First-principles data

compound; case; theory; remark; stable charge across the gap of β-Ga2O3 [e]
near-interfacial V_O center in the Al2O3 (amorphous)/β-Ga2O3(-201) stack; 3-coordinated site (all Al) in amorphous Al2O3, 1.0 Å away from interface 2; r2SCAN; "one site in one model; shallow levels aren't counted; a lower structure may be missing"; 2